Computed values

* TiN (Fm-3m, cubic), Ag dissolved, chemical potentials bounded by the elemental phases or spontaneous vacancy formation, competing compounds not considered: r2SCAN (remark: this method missed its lab check) Ti-rich equilibrium activation enthalpy of diffusion via V_Ti, with its most stable site as the zero of energy 5.56 eV, equilibrium activation energy Q for diffusion via N vacancies in the Ti-rich limit, measured from its lowest-energy site 3.82 eV, equilibrium activation energy Q for diffusion via Ti vacancies in the N-rich limit, measured from its lowest-energy site 3.34 eV, N-rich equilibrium activation enthalpy of diffusion via V_N, with its most stable site as the zero of energy 10.46 eV
* Ti2N (P4_2/mnm, tetragonal), Ag dissolved, chemical potentials bounded by the elemental phases or spontaneous vacancy formation, competing compounds not considered: RPBE on r2SCAN geometries (remark: the same calculation in r2SCAN missed its lab check; this route is in doubt) Ti-rich equilibrium activation enthalpy of diffusion via V_Ti, with its most stable site as the zero of energy 5.05 eV, equilibrium activation energy Q for diffusion via Ti vacancies in the N-rich limit, measured from its lowest-energy site 3.28 eV
* TiSi2 (Fddd, orthorhombic), Mo dissolved, chemical potentials bounded by the elemental phases or spontaneous vacancy formation, competing compounds not considered: PBEsol on r2SCAN geometries (remark: the same calculation in r2SCAN missed its lab check) Ti-rich equilibrium activation enthalpy of diffusion via V_Ti, with its most stable site as the zero of energy 9.25 eV, equilibrium activation energy Q for diffusion via Ti vacancies in the Si-rich limit, measured from its lowest-energy site 7.24 eV
* TiB2 (P6/mmm, hexagonal), Ni dissolved, chemical potentials bounded by the elemental phases or spontaneous vacancy formation, competing compounds not considered: RPBE on r2SCAN geometries (remark: the same calculation in r2SCAN missed its lab check; may not be converged with the cell's size; this route is in doubt) Ti-rich equilibrium activation enthalpy of diffusion via V_Ti, with its most stable site as the zero of energy 12.34 eV, equilibrium activation energy Q for diffusion via Ti vacancies in the B-rich limit, measured from its lowest-energy site 6.27 eV
* TiC (Fm-3m, cubic), W dissolved, chemical potentials bounded by the elemental phases or spontaneous vacancy formation, competing compounds not considered: PBEsol on r2SCAN geometries (remark: the same calculation in r2SCAN missed its lab check; this route is in doubt) Ti-rich equilibrium activation enthalpy of diffusion via V_Ti, with its most stable site as the zero of energy 10.40 eV, equilibrium activation energy Q for diffusion via Ti vacancies in the C-rich limit, measured from its lowest-energy site 9.73 eV
* Ti5Si3 (P6_3/mcm, hexagonal), Pt dissolved, chemical potentials bounded by the elemental phases or spontaneous vacancy formation, competing compounds not considered: optB86b-vdW on r2SCAN geometries (remark: the same calculation in r2SCAN missed its lab check; a lower electronic state may exist; this route is in doubt) Ti-rich equilibrium activation enthalpy of diffusion via V_Ti, with its most stable site as the zero of energy 7.03 eV, equilibrium activation energy Q for diffusion via Ti vacancies in the Si-rich limit, measured from its lowest-energy site 3.80 eV